formula	case	method	remark	log_10 K (25 °C)
the aqueous equilibrium [Ti(OH)4(H2O)2] + C4H6O4 ⇌ [Ti(C4H5O4)(OH)3(H2O)] + 2 H2O	ligand, in any protonation state: succinate	DLPNO-CCSD(T)/CBS//B3LYP-D4 plus ωB97M-V/SMD solvation with no outer waters	not checked against measurements, and ωB97M-V/SMD's mean absolute error on binding constants is 8.1 log units	6.4